Computed values

SevenNet-0 (machine-learned potential) gives Ga2AlNAs2 (P3m1) (remark: without LO-TO splitting) a highest Γ-point phonon frequency of 632 1/cm.

r²SCAN predicts that CaPd₂Sn₂ intermetallic (#139) has a DOS near E_F (about ±0.2 eV) of 0.475 states/eV per atom.

PET-OMAD-S (machine-learned potential) predicts that NaAlGeSe4 (I-4) has a Hill shear modulus of 12.03 GPa, an aggregate Young's modulus Y (VRH) of 30.24 GPa, an elastic stiffness constant C11 of 44.11 GPa, an elastic stiffness constant C12 of 9.18 GPa, an elastic stiffness constant C13 of 15.15 GPa and an elastic stiffness constant C33 of 23.97 GPa.

GGA-PBEsol gives Pb₆S₂SeTe₃ (#12) (remark: doubtful) a m_h* (harmonic average over directions) of 0.106 m₀.

HSE predicts that CuScF4 (P-43m) (at 4 GPa) has a calculated smallest direct gap of 2.800 eV.

vdW-DF3-opt2 gives Ni₂AgCu₄ intermetallic (#44) a DOS near E_F (about ±0.2 eV) of 0.564 states/eV per atom.

r²SCAN gives lanthanum yttrium gallium oxide (La₃Y₂GaO₉) (#156) (remark: doubtful) a m_h* (harmonic average over directions) of 7.560 m₀.

rVV10 predicts that C₂₆H₂₆I₂N₂S₃ (#2) has a Hill shear modulus of 4.50 GPa, an aggregate Young's modulus Y (VRH) of 12.26 GPa and a polycrystalline Poisson's ratio ν (Hill average) of 0.362.

PET-MAD-S 1.6 (machine-learned potential) gives ordered Hf₀.₅Ti₀.₅Nb₀.₅Ta₀.₅C₂ (#2) (-2.4% biaxial strain in the (100) plane, other dimensions held) an energy relative to the unstrained structure of 25.17 meV/atom and a direction-averaged in-plane stress σ_ip (positive for tension) of -16.00 GPa.

r²SCAN gives Cu2ZnGeTe4 (I-4) (+0.5% uniaxial strain along [001]) a mean strain normal to the load axis of -0.179 %.

r2SCAN-L gives Pd₆SbTe₂ (#107) (at 7.5 GPa) a DOS near E_F (about ±0.2 eV) of 0.560 states/eV per atom.

revTPSS gives LuFeZn₄ intermetallic (#216) a DOS near E_F (about ±0.2 eV) of 0.401 states/eV per atom, a spin polarisation near the Fermi level of -83.72 % and a maximum atom-resolved spin moment of 1.769 μB.

HLE16 gives In₃Ga₃NP₄As (#1) (+1.5% biaxial strain in the (010) plane) a calculated smallest direct gap of 0.693 eV.

MACE-MPA-0 (machine-learned potential) predicts that lead cadmium zinc selenide (PbCdZn₂Se₄) (#156) has a cell volume per atom of 28.8 Å³ per atom.

MS2 gives KAgC2N2 (R-3m) (remark: doubtful: it includes the strain energy of another functional's geometry) a formation energy from the elements of 0.06 eV per atom. In experiments on KAgC2N2 (P-31c), the formation enthalpy is -16 kJ/mol.

vdW-DF3-opt2 gives NbO (niobium monoxide) (#129) a calculated band gap E_g of 0.00 eV. In experiments on NbO (NaCl type, Pm-3m), the band gap is 0 eV (a metal, no gap).

DFT-LDA gives Au₅Cu₄Ge₂Sb (#156) a DOS near E_F (about ±0.4 eV) of 0.344 states/eV per atom.

MACE-MPA-0 (machine-learned potential) gives lithium rhenium selenide (Li₂ReSe₃) (#167) a Hill shear modulus of 36.35 GPa, an aggregate Young's modulus Y (VRH) of 90.45 GPa, an elastic stiffness constant C11 of 99.39 GPa, an elastic stiffness constant C12 of 37.16 GPa, an elastic stiffness constant C13 of 40.16 GPa and an elastic stiffness constant C33 of 96.39 GPa.

DFT-LDA gives Co₃Ni intermetallic (#166) (-3% biaxial strain in the (0001) plane) a DOS near E_F (about ±0.2 eV) of 1.151 states/eV per atom, a ⟨v_F⟩ of 3.016 10⁵ m/s, a spin polarisation near the Fermi level of -55.52 % and a maximum atom-resolved spin moment of 1.508 μB.

GGA-PBEsol gives Pd6InGe (I4/mmm) (on the lattice of Au6InGe) a DOS near E_F (about ±0.2 eV) of 0.690 states/eV per atom.

r²SCAN predicts that CdAsP (C2) has a distance from cadmium to the closest atom in its first coordination shell of 2.860 angstrom and a longest Cd bond length in the first coordination shell of 2.981 angstrom.

r²SCAN gives Ta₅Fe intermetallic (#65) (no spin) a cell volume per atom of 16.7 Å³ per atom.

MACE-MPA-0 (machine-learned potential) predicts that CaRhIn (Pnma) has a cell volume per atom of 22.4 Å³ per atom.

r²SCAN predicts that Ta₂MnPd₉ intermetallic (#139) (I4/mmm order with 67% unlike pairs) (remark: not the ground state) has a cell volume per atom of 15.1 Å³ per atom.